Computed values

* gallium nitride (GaN), (Mn_Ga + O_N) complex, charge +1, spin 2, about Cs symmetry, nucleus: Ga with 4 N at 1.94 to 1.98 Å, 3.13 Å from the atom with the most spin, mean of 2 alike: DD-PBE0 on HSE06 geometries ⁶⁹Ga quadrupolar coupling constant C_Q 10.4 MHz, atomic spin population (Voronoi partitioning) 0.003 electrons
* β-gallium oxide, (Mg_Ga + Zn_Ga) complex, charge -1, spin 1/2, on the Ga site with 4 O at a mean 1.84 Å and the Ga site with 6 O at a mean 2.00 Å, about C1 symmetry, nucleus: Ga with 4 O at 1.83 to 1.87 Å, 3.36 Å from the atom with the most spin: DD-PBE0 on HSE06 geometries ⁶⁹Ga quadrupolar coupling constant C_Q -17.8 MHz, atomic spin population (Voronoi partitioning) -0.002 electrons